Within PBEsol, Cu2AsBr (space group P3m1, no. 156) is found to have a density of states within about 0.2 eV of the Fermi level of 0.323 states/eV per atom and a mean Fermi velocity of 5.406 10⁵ m/s.
Within PBEsol, C15 ZrMn2 (space group Fd-3m, no. 227) is found to have a net magnetic moment of 0.46 μB per atom.
Within PBEsol, ordered Sn0.4375Si0.5625 (space group R3m, no. 160) (biaxial ε∥ = -1.5%, (0001) plane) is found to have a volume of 25.4 Å³ per atom.
Within TPSS, Fe3Co (space group Cmmm, no. 65) (+1.5% uniaxial deformation along [001]) is found to have a density of states within about 0.2 eV of the Fermi level of 0.827 states/eV per atom, a mean Fermi velocity of 3.450 10⁵ m/s, a spin polarisation near the Fermi level of 3.17 % and a largest spin moment on one atom of 2.353 μB.
InBSb2 (space group R3m) was studied in PBE+D3(BJ), where its density of states within about 0.2 eV of the Fermi level equals 0.212 states/eV per atom and its mean Fermi velocity equals 4.372 10⁵ m/s.
Within revPBE, a sheet of PtTe2 (+1% biaxial strain in its plane) is found to have an ionization potential of 4.81 eV.
Ti2MoNbRu4 (space group Pmmm, no. 47) was studied in AM05, where its volume equals 14.4 Å³ per atom.
ZrS3 (space group P21/m, no. 11) (biaxial ε∥ = +2%, (001) plane) was studied in r2SCAN+D3(BJ), where its lowest optical phonon at the zone centre (negative if imaginary) equals 81.46 cm⁻¹.
AlWCo6 (space group P-6m2, no. 187) was studied in PBEsol (remark: doubtful), where its net magnetic moment equals 0.59 μB per atom.
Ga7P6As (space group R3m, no. 160) was studied in PBEsol, where its density equals 4.343 g/cm³, its mean distance to the nearest neighbour equals 2.359 Å, its lattice constant a equals 3.868 Å, its lattice constant c equals 66.31 Å and its mean distance from the Ga site to its 4 nearest neighbours equals 2.369 Å.
Within LDA, Sc7CCl12 (space group R-3, no. 148) (at 8 GPa) is found to have a density of states within about 0.4 eV of the Fermi level of 0.318 states/eV per atom.
ZrW2 (space group Fd-3m) (-3.6% biaxial strain in the (001) plane) was studied in MACE-MPA-0 (machine-learned potential), where its energy relative to the unstrained cell equals 49.45 meV/atom and its mean in-plane stress, positive in tension equals -11.92 GPa.
Within PBE+D3(BJ), ScSbSeTe2 (space group R3m, no. 160) is found to have a lattice constant a of 4.056 Å, a lattice constant c of 29.21 Å, a density of 5.996 g/cm³, a mean distance to the nearest neighbour of 2.861 Å, a shortest distance from Se to its first shell of neighbours of 2.788 Å and a longest distance from Se to its first shell of neighbours of 3.122 Å.
Within revPBE, Sr2TiRuO6 (space group I4/m) (+1% biaxial strain in the (001) plane) is found to have a density of states within about 0.2 eV of the Fermi level of 0.263 states/eV per atom, a spin polarisation near the Fermi level of -72.50 % and a largest spin moment on one atom of 1.248 μB.
Within PBE, β-NiZn (space group Pm-3m) (-3.6% uniaxial strain along [001], other dimensions held) is found to have a density of states within about 0.2 eV of the Fermi level of 0.535 states/eV per atom and a mean Fermi velocity of 5.109 10⁵ m/s.
Within r2SCAN, TiCuAl (space group P3m1) is found to have an elastic constant C44 of 47.25 GPa, a Poisson's ratio (Hill average) of 0.302, a longitudinal speed of sound in a polycrystal of 5.946 km/s, a transverse speed of sound in a polycrystal of 3.165 km/s and an elastic Debye temperature of 430.3 K.
ScAl4BN6 (space group P3m1, no. 156) (at 4.5 GPa) was studied in PBEsol, where its lattice constant a equals 3.069 Å, its lattice constant c equals 14.89 Å, its density equals 3.387 g/cm³, its mean distance to the nearest neighbour equals 1.812 Å, its shortest distance from B to its first shell of neighbours equals 1.473 Å and its longest distance from B to its first shell of neighbours equals 1.473 Å.
Within MACE-MPA-0+D3(BJ) (machine-learned potential), LiBiZr2O6 (space group Pmm2, no. 25) is found to have a volume of 14.5 Å³ per atom.
As measured, ZrO2 (tetragonal, P42/nmc) at ambient pressure has a static permittivity of 26 (ceramic, 298 K, at 100 kHz). Within LDA, ZrO2 (space group P42/nmc, no. 137) (at 3 GPa) is found to have a static dielectric constant of 35.8.
KAs4O6Br (space group P6/mmm, no. 191) (at the lattice parameters of KAs4O6Cl) was studied in LDA, where its computed smallest direct gap equals 2.840 eV.
Within PBE, PbAl2S4 (space group Cccm, no. 66) (biaxial ε∥ = +2%, (001) plane) is found to have a computed smallest direct gap of 2.630 eV.
Within PBE, Na2PtO2 (space group Immm) is found to have a static dielectric constant of 9.3.
ordered Ga0.25Al0.75P0.75As0.25 (space group Cm, no. 8) (biaxial ε∥ = +2%, (001) plane) was studied in PET-MAD-S 1.6+D3(BJ) (machine-learned potential), where its volume equals 21.2 Å³ per atom.
Measurements on AuCu3 (Pm-3m) find a C11 of 190.7 GPa (single crystal), a C12 of 138.3 GPa (single crystal) and a C44 of 66.3 GPa (fcc, single crystal, ordered). Measurements on AuCu3 (fcc, Fm-3m) find a Young's modulus of 114.74 GPa (polycrystal). auricupride (AuCu3) was studied in EAM (force field), where its shear modulus (Hill average) equals 24.35 GPa, its Young's modulus (Hill average) equals 67.80 GPa, its elastic constant C11 equals 116.3 GPa, its elastic constant C12 equals 98.69 GPa and its elastic constant C44 equals 46.64 GPa.